Computed values

Formula, Symmetry, System, Functional, Remark, Result
cubic AgCu2Sn, F-43m, -, DFT-PBE, -, cell parameter a 6.412 Å; crystallographic density D_x 8.909 g/cc; mean nearest-neighbour distance 2.777 Å
monoclinic AgPd2FeO4, C2/m, -, CHGNet 0.3.0 (machine-learned potential), -, volume per atom 14.0 Å^3/atom
orthorhombic W2SeS6O3, Cmmm, -, DFT-HSE06, -, theoretical E_g 0.00 eV
monoclinic PtPdGeSi, P2_1/m, (100) in-plane biaxial strain of +0.5%, TPSS, -, density of states within about 0.2 eV of the Fermi energy 0.275 states/eV per atom; ΔE vs. the undeformed cell 0.534 meV/atom; ⟨σ_∥⟩ (tension positive) 1.134 GPa
orthorhombic ReFe3Ge8, C222, -, DFT (LDA), -, formation energy per atom -0.11 eV atom⁻¹
monoclinic GeSiN2O, Cm, (100) in-plane biaxial strain of -0.75%, DFT-r2SCAN, -, conduction-band effective mass 0.41 m_0
monoclinic TaTiPd2Si4, Pm, under an applied pressure of 2.5 GPa, DFT-PBE, -, longest Pd bond length in the first coordination shell 2.664 Å; volume change -1.875 %
orthorhombic In2NCl, Pmn2_1, -, DFT (LDA), -, theoretical lowest direct band-gap energy E_dir 0.933 eV
tetragonal Mn2NiZn, P4/mmm, -1% uniaxial deformation along [100], DFT-PBEsol, -, volume per atom 12.3 Å^3/atom
tetragonal Sr2BiAsO6, I4/m, (001) in-plane biaxial strain of -3%, DFT-PBE, -, theoretical E_g 1.76 eV
TiSnS4, P-3m1, -, PBE+D3(BJ), -, formation energy per atom -0.93 eV atom⁻¹
trigonal AgCu2Al, P3m1, at the lattice parameters of AgCu2Sn, PBE+D3(BJ), doubtful, density of states within about 0.4 eV of the Fermi energy 0.279 states/eV per atom